DFT results

| crystal | method | remark | result |
|---|---|---|---|
| non-crystalline titanium hafnium zirconium oxide (Ti₀.₃₉Hf₀.₃₇Zr₀.₂₄O₂) | r2SCAN+rVV10 | a learned potential made the glass | ρ 6.375 g/cm^3; Young's modulus 132 GPa; mean number of nearest neighbours around a cation 6.14; mean bond distance 2.055 Å; ΔEf -3.54 eV atom⁻¹ |
| a-Co–Ta–Ga (72 at.% Co, 20 at.% Ta and 8 at.% Ga) | r2SCAN meta-GGA | a learned potential made the glass | ρ 11.18 g/cm^3; average coordination number 12.4; mean bond distance 2.607 Å; ΔEf 0.0241 eV atom⁻¹ |
| amorphous Sb28Si20Se47Te5 | r2SCAN+rVV10 | a learned potential made the glass | ρ 4.411 g/cm^3; Young's modulus 17.9 GPa; average coordination number 2.72; mean bond distance 2.516 Å; ΔEf -0.213 eV atom⁻¹ |
| non-crystalline Si-Sr-Al-O-N (cation ratio Si:Sr:Al = 78:12:10, N/(N+O) = 0.72) | r2SCAN+rVV10 | a learned potential made the glass | ρ 3.029 g/cm^3; Young's modulus 152 GPa; mean number of nearest neighbours around a cation 4.29; mean bond distance 1.917 Å; ΔEf -1.63 eV atom⁻¹ |
| amorphous As50Sb11Te39 | r2SCAN+rVV10 | a learned potential made the glass | ρ 5.450 g/cm^3; Young's modulus 23.1 GPa; average coordination number 2.69; mean bond distance 2.656 Å; ΔEf 0.0981 eV atom⁻¹ |
| a-Fe–Co–B (76 at.% Fe, 12 at.% Co and 12 at.% B) | r2SCAN meta-GGA | a learned potential made the glass | ρ 7.592 g/cm^3; average coordination number 12.4; mean bond distance 2.513 Å; ΔEf 0.0589 eV atom⁻¹ |
| a-Ni–W–B (50 at.% Ni, 32 at.% W and 18 at.% B) | r2SCAN meta-GGA | a learned potential made the glass | ρ 13.05 g/cm^3; average coordination number 11.9; mean bond distance 2.519 Å; ΔEf 0.0498 eV atom⁻¹ |
| a-Fe–Co–B (79 at.% Fe, 11 at.% Co and 10 at.% B) | r2SCAN meta-GGA | a learned potential made the glass | ρ 7.621 g/cm^3; average coordination number 12.5; mean bond distance 2.527 Å; ΔEf 0.0734 eV atom⁻¹ |
| a-Fe–Co–P (56 at.% Fe, 24 at.% Co and 20 at.% P) | r2SCAN meta-GGA | a learned potential made the glass | ρ 7.401 g/cm^3; average coordination number 12.3; mean bond distance 2.542 Å; ΔEf -0.122 eV atom⁻¹ |
| non-crystalline ZnGeWInOx (Zn:Ge:W:In = 43:30:20:7) | r2SCAN+rVV10 | a learned potential made the glass | ρ 5.624 g/cm^3; Young's modulus 67.3 GPa; mean number of nearest neighbours around a cation 4.67; mean bond distance 1.915 Å; ΔEf -1.85 eV atom⁻¹ |
| non-crystalline Si-Al-O-N (cation ratio Si:Al = 76:24, N/(N+O) = 0.05) | r2SCAN+rVV10 | a learned potential made the glass | ρ 2.379 g/cm^3; Young's modulus 84.0 GPa; mean number of nearest neighbours around a cation 4.03; mean bond distance 1.662 Å; ΔEf -2.88 eV atom⁻¹ |
| non-crystalline Zr–Al–N (50 at.% Zr, 19 at.% Al and 31 at.% N) | r2SCAN meta-GGA | a learned potential made the glass | ρ 5.678 g/cm^3; average coordination number 10.1; mean bond distance 2.817 Å; ΔEf -1.07 eV atom⁻¹ |
| non-crystalline BiPbTiOx (Bi:Pb:Ti = 61:29:10) | r2SCAN+rVV10 | a learned potential made the glass | ρ 7.887 g/cm^3; Young's modulus 36.8 GPa; mean number of nearest neighbours around a cation 4.62; mean bond distance 2.236 Å; ΔEf -1.51 eV atom⁻¹ |
| non-crystalline SiBOx (Si:B = 66:34) | r2SCAN+rVV10 | a learned potential made the glass | ρ 2.078 g/cm^3; Young's modulus 47.6 GPa; mean number of nearest neighbours around a cation 3.65; mean bond distance 1.547 Å; ΔEf -2.83 eV atom⁻¹ |
| non-crystalline niobium tantalum oxide (Nb₀.₅Ta₀.₅O₂.₅) | r2SCAN+rVV10 | a learned potential made the glass | ρ 5.816 g/cm^3; Young's modulus 83.5 GPa; mean number of nearest neighbours around a cation 5.69; mean bond distance 1.958 Å; ΔEf -2.93 eV atom⁻¹ |
| non-crystalline ZnGeWInOx (Zn:Ge:W:In = 54:20:20:6) | r2SCAN+rVV10 | a learned potential made the glass | ρ 5.761 g/cm^3; Young's modulus 69.8 GPa; mean number of nearest neighbours around a cation 4.54; mean bond distance 1.923 Å; ΔEf -1.85 eV atom⁻¹ |
| amorphous Ge47Sb23S18Te12 | r2SCAN+rVV10 | a learned potential made the glass | ρ 5.093 g/cm^3; Young's modulus 41.2 GPa; average coordination number 3.21; mean bond distance 2.575 Å; ΔEf 0.0306 eV atom⁻¹ |
| non-crystalline titanium niobium lead oxide (Nb/(Ti+Nb+Pb) = 0.14, Pb/(Ti+Nb+Pb) = 0.06) | r2SCAN+rVV10 | a learned potential made the glass | ρ 4.448 g/cm^3; Young's modulus 117 GPa; mean number of nearest neighbours around a cation 5.75; mean bond distance 1.991 Å; ΔEf -3.15 eV atom⁻¹ |
| non-crystalline ZnSiWOx (Zn:Si:W = 55:25:20) | r2SCAN+rVV10 | a learned potential made the glass | ρ 4.990 g/cm^3; Young's modulus 66.4 GPa; mean number of nearest neighbours around a cation 4.36; mean bond distance 1.868 Å; ΔEf -2.18 eV atom⁻¹ |
| non-crystalline Si-La-Ca-O-N (cation ratio Si:La:Ca = 69:24:7, N/(N+O) = 0.22) | r2SCAN+rVV10 | a learned potential made the glass | ρ 3.777 g/cm^3; Young's modulus 95.5 GPa; mean number of nearest neighbours around a cation 4.93; mean bond distance 2.038 Å; ΔEf -2.77 eV atom⁻¹ |
| a-Fe–Co–W–B (39 at.% Fe, 30 at.% Co, 14 at.% W and 17 at.% B) | r2SCAN meta-GGA | a learned potential made the glass | ρ 10.08 g/cm^3; average coordination number 12.3; mean bond distance 2.508 Å; ΔEf 0.105 eV atom⁻¹ |
| non-crystalline AlBaBOx (Al:Ba:B = 55:35:10) | r2SCAN+rVV10 | a learned potential made the glass | ρ 3.971 g/cm^3; Young's modulus 66.5 GPa; mean number of nearest neighbours around a cation 5.07; mean bond distance 2.247 Å; ΔEf -3.17 eV atom⁻¹ |
| non-crystalline Ge–Si–Te–Se (5 at.% Ge, 14 at.% Si, 45 at.% Te and 36 at.% Se) | r2SCAN+rVV10 | a learned potential made the glass | ρ 4.584 g/cm^3; Young's modulus 16.4 GPa; average coordination number 2.45; mean bond distance 2.511 Å; ΔEf -0.125 eV atom⁻¹ |
| non-crystalline Hf-La-O-N (cation ratio Hf:La = 62:38, N/(N+O) = 0.5) | r2SCAN+rVV10 | a learned potential made the glass | ρ 8.333 g/cm^3; Young's modulus 115 GPa; mean number of nearest neighbours around a cation 5.82; mean bond distance 2.282 Å; ΔEf -2.68 eV atom⁻¹ |